DFT results

[r2SCAN] In2AuBi (space group F-43m): density ρ = 10.38 g cm⁻³, mean NN distance = 3.208 angstrom, lattice parameter along the a axis = 7.408 angstrom, mean distance d_avg of the 8 nearest atoms from the In site = 3.208 angstrom
[rigid-ion Morse (force field)] MgGeO₃ (magnesium metagermanate) (space group R32): stiffness matrix element C44 = 87.82 GPa, Poisson's ratio (Hill) = 0.289, polycrystalline longitudinal elastic wave velocity vl = 8.143 km/s, speed of sound (shear waves, polycrystal) = 4.433 km/s, Debye temperature from elastic constants = 688.2 K; vs experiment: MgGeO3 (ilmenite structure, R-3): longitudinal speed of sound = 7.97 km/s (polycrystal), transverse speed of sound = 4.21 km/s (polycrystal)